Calculated properties

Within DFT-HSE06, the tantalum–zinc complex (TaSn–ZnSn) in cassiterite (tin dioxide) (+1 charge state, S = 1, near-C1 symmetry) is found to have a total spin population on the O atoms of 2.04 electrons, a total spin population on the Sn atoms of -0.03 electrons, a total spin population on the Ta atoms of 0.00 electrons and a total spin population on the Zn atoms of 0.00 electrons. The recoil ejection of HCl from the surface of hydroxylated monoclinic HfO2(001), with 7.6 bridging OH per nm², then modified (added HCl: 7.6 per nm²) (kick along the outward normal to the group HCl as a whole, which has no covalent bonds to the surface and whose Cl is outermost, 1.06 nm² cell at 0 K) was studied in HSE06 on r2SCAN geometries (remark: not checked against measurements), where its unrelaxed binding energy of HCl (cost of removal as a neutral unit, all atoms fixed) equals 0.29 eV. Al(CH3CH(CH3)O)(CH3)2 + PH3 → Al(CH3)2(PH2) + CH3CH(CH3)OH (gas phase) was studied in PW6B95-D3(BJ)//ωB97X-D3(BJ), where its molar reaction enthalpy Δ_rH at T = 298 K equals 94.8 kJ/mol. Within rev-vdW-DF2, an ordered monolayer of the phosphonic acid C10H6F17O3P (R-PO(OH)2 → RPO3H* + ½ H2, R = 1H,1H,2H,2H-perfluorodecyl) on bare Ru(0001) (2.27 molecules per nm², 1 per cell) (remark: this kind of calculation missed its lab check; such tilts were far too large) is found to have a tilt angle of the tails relative to the surface normal of 54 °. The band of the bend of AsH bonded to As and two Ga (the higher in wavenumber of 2 such; 4 modes per cell) on GaAs(100)-(2×2), ending in As dimers with one H each (cell area 1.3 nm²) was studied in rev-vdW-DF2 (remark: not checked against measurements), where its integrated IR absorption intensity per cell, polarised along the surface normal equals 0.2 km/mol. An O atom (bonded to 1 In and 2 Zn; 2.81 Å from the defect) at an O vacancy holding two H (charge +2; as one H on metal and a hydroxyl; the missing O was bonded to 2 In and 1 Zn; nearest metals In at 1.8 Å, Zn at 2.5 Å, Zn at 2.7 Å, In at 2.8 Å and Zn at 3.2 Å) in amorphous indium gallium zinc oxide with an atomic ratio of In:Ga:Zn = 2:1:2 was studied in DFT-r2SCAN (remark: not checked against measurements; a learned potential made the glass; the structure isn't a minimum in HSE06; includes a lasting rearrangement of the glass; without the cell's charged background, about 0.2 eV higher per unit of positive charge; with the core hole its sign may differ), where its initial-state O 1s binding energy relative to the average for oxygen in the defect-free film equals 0.31 eV and its initial-state ΔBE(O 1s) vs. the same atom without the defect equals 0.07 eV. Within r2SCAN+rVV10, a freestanding (010)-oriented antipolar Pbca Hf0.5Zr0.5O2 thin film with a thickness of 6 cation layers (planes indexed in a 10.0 × 5.2 × 5.1 Å lattice, alternating hafnium and zirconium planes, 2 F replacing oxygen at each of 2 site(s) per 51 Å² per face) (remark: not checked against measurements) is found to have a mean cation q_Bader (cation layer 1 from the higher-E_vac face) of 2.69 e, a mean cation q_Bader (cation layer 2 from the higher-E_vac face) of 2.67 e, a mean cation q_Bader (cation layer 3 from the higher-E_vac face) of 2.67 e, a mean cation q_Bader (cation layer 4 from the higher-E_vac face) of 2.67 e, a mean cation q_Bader (cation layer 5 from the higher-E_vac face) of 2.67 e and a mean cation q_Bader (cation layer 6 from the higher-E_vac face) of 2.69 e. Within DFT-r2SCAN, an O atom (bonded to 3 Ga; 2.62 Å from the defect) at interstitial H (charge -1; as a hydroxyl; nearest metals Zn at 2.4 Å, Ga at 2.4 Å, Ga at 2.4 Å, Ga at 2.5 Å and Ga at 2.7 Å) in amorphous indium gallium zinc oxide with an atomic ratio of In:Ga:Zn = 1:4:1 (remark: not checked against measurements; a learned potential made the glass; metals trap two of the electrons, and in HSE06 such forms are almost never as stable as charge +1; includes a lasting rearrangement of the glass; without the cell's charged background, about 0.2 eV higher per unit of positive charge; with the core hole its sign may differ) is found to have an initial-state O 1s binding energy relative to the average for oxygen in the defect-free film of 0.26 eV and an initial-state ΔBE(O 1s) vs. the same atom without the defect of 0.28 eV. aqueous [Fe(C3H4N2)2(OH)(H2O)3]²⁺ (octahedral, sextet, ligand bound by 2 ring N, protonated at ring N ×2; ligand, in any protonation state: imidazole) was studied in ωB97M-V/SMD//B3LYP-D4 with no outer waters, where its HOMO level equals -9.470 eV, its lowest unoccupied MO energy (orbital may be spatially diffuse) equals -1.288 eV, its Gibbs energy of solvation in a continuum solvent equals -762.6 kJ/mol and its μ about the COM equals 7.24 D. a V_O–Cl complex near the o-Hf0.5Zr0.5O2(100)/a-Al2O3 interface (0.7 Å into the a-Al2O3 from interface 1) was studied in HISS (remark: one site in one model; a lower structure may be missing; not checked against measurements), where its passivation ΔE (exothermic negative) for atom exchange with Cl2 molecules, Fermi level at mid-gap in orthorhombic Hf0.5Zr0.5O2 equals 0.06 eV and its passivation reaction energy (negative if exothermic) from HCl, releasing 1/2 H2 (Fermi level at mid-gap of orthorhombic Hf0.5Zr0.5O2) equals 1.07 eV. A Si atom (in Cl5Si2; bonded to 3 Cl and Si) of the adsorbed product of the step O-H* + Si2Cl6 → O-Si(SiCl3)Cl2* + HCl (SiCl3 = trichlorosilyl) on Si0.5Ge0.5(100) with Si–OH and Ge–H on every dimer, alternating sides along the dimer row (θ = 0.82 nm⁻²) was studied in r2SCAN on r2SCAN+rVV10 geometries (remark: one random arrangement of the alloy; the product may have lower forms), where its net Bader charge of the silicon atom in the ground state equals 2.19 e, its Bader charge of Si with the core hole (hole charge included) equals 1.36 e and its adsorbate Bader electron gain in the core-hole state (overstates charge transfer) equals 0.11. Within r2SCAN+rVV10 with HSE06 band edges, a boron dopant on a selenium site (BSe) in antimonselite (antimony selenide) (Wyckoff position 4c, coordinated by 5 Sb at an average distance of 3.00 Å, most favourable growth conditions, Δμ_B = -0.08 eV and Δμ_Se = -0.48 eV relative to the elemental phases) (remark: not checked against measurements) is found to have a formation energy E_f of the defect with charge +4 for a Fermi level at the top of the valence band of -0.56 eV, a formation energy E_f of the defect with charge +3 for a Fermi level at the top of the valence band of -0.49 eV, a formation energy E_f of the defect with charge +1 for a Fermi level at the top of the valence band of 1.38 eV, a formation energy E_f of the defect with charge 0 for a Fermi level at the top of the valence band of 2.66 eV, a formation energy E_f of the defect with charge -2 for a Fermi level at the top of the valence band of 4.70 eV and a formation energy E_f of the defect with charge -3 for a Fermi level at the top of the valence band of 5.45 eV. Within DFT-r2SCAN, an O atom (bonded to 1 In, 1 Ga and 1 Zn; 2.98 Å from the defect) at an O vacancy with one H 3.6 Å away (charge -1; as H on metal; the missing O was bonded to 2 In and 1 Zn; the metals nearest to the vacant site are Zn at 1.4 Å, Ga at 1.5 Å, In at 2.4 Å, Zn at 2.9 Å and Zn at 3.5 Å) in melt-quenched amorphous InGaZnO4 (quench rate 3 K/ps) (remark: such values missed their lab check; a learned potential made the glass; metals trap two of the electrons, and in HSE06 such forms are almost never as stable as charge +1) is found to have a ¹⁷O quadrupolar coupling constant C_Q of 4.16 MHz and an asymmetry η_Q of the quadrupole coupling tensor of 0.53. Within ωB97X-D3(BJ), the gas-phase insertion reaction of GeH2 with Al(CH3)2Cl giving Al(GeH2Cl)(CH3)2 (remark: the bond is only partly broken in the product) is found to have an entropy of reaction at 298 K and 1 bar of -160.5 J/(mol K) and a ΔZPE_rxn of 13.7 kJ/mol. Within DFT-HSE06, antimony in an interstitial position (Sb(i)) in theta-alumina (in the energetically most favorable arrangement on its migration route) (remark: not checked against measurements) is found to have a relaxation volume in charge state -1 with the Fermi level at the valence band maximum of 29.8 Å^3 and a defect relaxation volume in charge state -1 at E_F = E_CBM of 22.6 Å^3. Within transition-state theory with Eckart tunneling on ωB97M-V//ωB97X-D3(BJ), the homogeneous gas reaction in which SiHI2CH3 and Al(CH3)3 swap ligands to yield SiI2(CH3)2 and AlH(CH3)2 (remark: not checked against measurements) is found to have a log10 of the bimolecular rate constant in cm³/(molecule·s) at 100 °C (high-pressure limit) of -27.9, a log10 of the bimolecular rate constant in cm³/(molecule·s) at 200 °C (high-pressure limit) of -25.4, a log10 of the bimolecular rate constant in cm³/(molecule·s) at 300 °C (high-pressure limit) of -23.7 and a log10 of the bimolecular rate constant in cm³/(molecule·s) at 400 °C (high-pressure limit) of -22.5. Within rev-vdW-DF2, Al(CH3)2 adsorbed on Al-terminated γ-TiAl(110) precovered with 7.3 I per nm² (1.37 nm² cell) (remark: this method missed its lab check on clean surfaces; the surface itself rearranges; the layer rearranges into a lower form than its reference; an adsorbed state may be short-lived; the layer has a lower arrangement that the search missed; the search may have missed a lower arrangement of the layer; may include a further rebuilding of the surface; it binds differently on the clean surface) is found to have a change in adsorption energy relative to the clean surface (positive = weaker binding) of 0.24 eV. Within DFT-PBEsol, the band of the Al-N stretch of NH2 bonded to Al (mixed with the rock of NH2 bonded to Al; motion of the slab's own bonds; 4 modes per cell) at the reacting site before the step N-H* + Hf(NEtMe)4 → N-Hf(NEtMe)3* + HNEtMe on AlN(10-10) with all Al on-top sites singly occupied by NH2 and all N on-top sites by H (cell area 0.9 nm²) (remark: not checked against measurements; rough, from few k-points) is found to have a per-cell infrared absorption intensity summed over x and y in the surface plane of 90 km/mol. Within r2SCAN+rVV10 on rev-vdW-DF2 geometries, an ordered monolayer of the carboxylic acid C3H6O2 (R-COOH → RCOO* + ½ H2, R = ethyl) on clean Ir(111) (surface density 5.24 molecules per nm², 1 in each cell) (remark: not checked against measurements) is found to have a work function of the bare surface of 5.64 eV. The indium–vacancy complex (InZn–VZn) in wurtzite zinc oxide (space group P63mc) (μ_tot(q = 0) = 1 μB, μ_tot(q = -1) = 0 μB) was studied in r2SCAN + one-dimensional multiphonon theory with HSE06 coupling (remark: such values missed their lab check badly, and real capture can be far faster), where its direct multiphonon electron capture cross-section at 300 K, charge state 0 equals 5e-20 cm². Within harmonic transition-state theory on optB88-vdW//rev-vdW-DF2, SiHF(ads) → SiH(ads) + F(ads) on clean Si-terminated ZrSi2(021), axes c < a < b (remark: the same calculation in rev-vdW-DF2 missed its lab check on barriers; the barrier may be too low, as DFT didn't follow the whole path) is found to have a log10 of the forward rate coefficient in s⁻¹ at 200 °C of 6.9, a log10 of the forward rate coefficient in s⁻¹ at 300 °C of 7.9, a log10 of the forward rate coefficient in s⁻¹ at 400 °C of 8.6 and a common logarithm of the rate constant of the back reaction in s⁻¹ per site, at 300 °C and unit coverages of 5.0. Within CCSD(T)//ωB97X-D3(BJ), the gas-phase ion-pair formation e⁻ + SeH(NMe2) → SeH⁻ + NMe2⁺ (rearranged) + e⁻ (remark: not checked against measurements) is found to have a thermodynamic threshold (T = 0 K) of 5.66 eV. Within DFT-r2SCAN, an additional S atom in a-Ti35Al15N50 (one cell, ground-state site, nearby Ti at 2.32, 2.43, 2.52 and 2.55 Å) (remark: a most stable site has a host atom moved to another place, and a lower one may have been missed; a learned potential made the glass) is found to have a lowest of the three normal-mode frequencies of sulfur in a rigid host of 226 cm^-1, a partial-Hessian vibrational frequency (only the S atom displaced, middle of three modes) of 259 cm^-1 and a vibration frequency of the stiffest of the three sulfur modes in a static host of 354 cm^-1. Within r2SCAN+rVV10//rev-vdW-DF2, the reaction Hf(MeCp)2* → Hf(cyclo[C(CH2)CHCHCHCH])(MeCp)* + H* on Si-terminated HfSi(210) (axes b < c < a) (remark: the same calculation in rev-vdW-DF2 missed its lab check; the barrier may be too low, as DFT didn't follow the whole path) is found to have a transition-state energy relative to the adsorbed reactant of 1.02 eV. Within DFT-r2SCAN, a phosphorus dopant on a selenium site (PSe) in 2H-tungsten diselenide (space group P63/mmc) (2H polytype, at the measured lattice, charge -1, C3v symmetry, atom: the defect's P, with 3 W as neighbours) is found to have an ω_E (stiffest axis, all other atoms clamped) of 367 cm^-1, an Einstein wavenumber along the intermediate principal axis (all other atoms fixed) of 328 cm^-1 and a single-atom vibrational frequency in the softest direction with all other atoms frozen of 324 cm^-1. Zn migration by the vacancy mechanism in wurtzite BeO (space group P63mc) (path: the lowest for long-range travel within one plane, on Be's site, paired with a vacancy of Be, charge -2) was studied in DFT-PBEsol (remark: not checked against measurements), where its activation energy for migration equals 1.59 eV. Within LAK on r2SCAN geometries, an O atom (bonded to 1 Ga and 2 Zn; 2.94 Å from the defect) at interstitial H (charge -1; as H on metal; nearest metals Ga at 1.6 Å, Zn at 1.9 Å, Zn at 3.1 Å, In at 3.2 Å and In at 3.3 Å) in amorphous indium gallium zinc oxide with an atomic ratio of In:Ga:Zn = 2:1:3 (remark: such values missed their lab check; a learned potential made the glass; usually not the lowest form at this charge; includes a lasting rearrangement of the glass) is found to have a ¹⁷O quadrupolar coupling constant C_Q of 3.34 MHz. Within RPBE//r2SCAN+rVV10, the etch step (*C)Si(OH)3 + H2O(g) + H2O(g) → *CH + H2O(g) + Si(OH)4(g) (H2O breaking the last Si-C back bond, with a second H2O as the proton's relay; once the site has reacted with 2 H2O) on 4H-SiC(0001) surface with each topmost Si atom terminated by one H atom (0.98 nm² surface cell) (remark: r2SCAN+rVV10 missed its lab check on barriers; on the hexagonally stacked one of this polytype's two terraces; other bonds change too) is found to have a barrier height ΔE‡ above the adsorbed pre-reaction complex of 1.72 eV, a transition-state energy relative to the separated reactants of 1.25 eV and a ΔE_overall (maximum of later-state minus earlier-state energy, incl. desorption) of 2.14 eV. Within r2SCAN+rVV10, a gain peak (mostly the O-H stretch of hydrogen-bonded OH bonded to Hf and Si) in the infrared difference spectrum (after less before, reacting groups only, field normal to the surface, 20 cm-1 line width) of the step O-Hf(C5H5)(OH)2* + H2O → O-Hf(OH)3* + CpH (earlier: HfCp(NMe2)3 binds at O-H and loses NMe2 as HNMe2, then H2O replaces the grafted group's NMe2 with OH, releasing HNMe2 (twice)) on Q³ α-cristobalite SiO2(101) surface (4.9 SiOH nm⁻²) (cell area 1.6 nm²) (remark: not checked against measurements; the product may have lower forms) is found to have an infrared intensity per cell of a single line as high as the gain peak of 150 km/mol. Within DFT-HSE06, Fe on Ga's site next to Li on Ga's site in wurtzite GaN (space group P63mc) (charge +1, spin 3, about Cs symmetry, nucleus: N with 3 Ga at 1.95 to 1.96 Å and 1 Li at 2.20 Å, 3.85 Å from the atom with the most spin, mean of 2 alike) (remark: may be spin-contaminated) is found to have a l = 1 component of the spin population in the atom's PAW sphere of 0.504 electrons. The reaction SnH* + F* + H2(g) → SnH2* + HF(g) at a top Sn atom (originally bonded to 6 F) on SnF4(001) slab (1.65 nm² surface cell) was studied in RPBE//r2SCAN+rVV10 (remark: not checked against measurements; a state may be metastable), where its reaction energy ΔE for taking up the ligand equals 0.12 eV. Interstitial N in TaSi2 (space group P6222) (most stable site, N next to 2 Si and 1 Ta) was studied in DFT-r2SCAN, where its net Bader charge of nitrogen equals -2.17 e and its N Bader volume equals 10.9 Å^3.